First-principles data

According to HSE, KSeH (space group R3m) has a theoretical electronic band gap of 3.8 eV.
According to r²SCAN, MnRuRhZn (space group F4̄3m) (remark: metallic, and in good metals electrons carry most of the heat) has a bulk-to-shear modulus ratio of 2.00, a longitudinal sound velocity of 5.72 km/s, a sound velocity vT (shear mode) of 3.13 km/s, a Debye velocity of 3.49 km/s, a Debye characteristic temperature of 439 K and a κph,min of 1.2 W/m-K.
According to r2SCAN+rVV10, Ta₂NiTe₇ (space group C2/m) has a Ni 3d PDOS at EF (states/eV/Ni atom) of 0.071, a Ta 5d PDOS at EF (states/eV/Ta atom) of 0.23, a Te 5s PDOS at EF (states/eV/Te atom) of 0.003 and a Te 5p PDOS at EF (states/eV/Te atom) of 0.12.
At the r²SCAN level, TaAuAl (space group I4mm) shows a shortest Au–Al distance of 2.70 Å and a shortest Ta–Al distance of 2.81 Å.